Simulation summary

BaSb₂O₆ (P3̄1m, trigonal)
functional: PBEsol
total (electronic + ionic) dielectric constant: 10.0